Simulation summary

Compound	Symmetry	Case	Method	Remark	Electron effective mass [m_e]
Sc3Y2AlN6	P3m1, trigonal	-	DFT-PBE	-	0.88
CuCNO	R3m, rhombohedral	-	DFT-r2SCAN	-	0.62
cubic strontium tin oxide	Pm-3m, cubic	at 8 GPa	DFT-r2SCAN	-	0.25
Ba2TiSnO6	P4/mmm, tetragonal	-	DFT-r2SCAN	-	0.39
Ag6ScAl5O12	P-31m, trigonal	-	DFT-r2SCAN	-	0.52
BiAsSe2Te	-	freestanding sheet, +2% biaxial strain in its plane	TPSS	-	0.09
Cd3STe2	Cm, monoclinic	+1.2% biaxial strain in the (001) plane	DFT-PBE	doubtful: the gap is so narrow that the bands may be inverted	0.05
Ba2AsTaO6	Fm-3m, cubic	-	DFT (LDA)	doubtful	0.73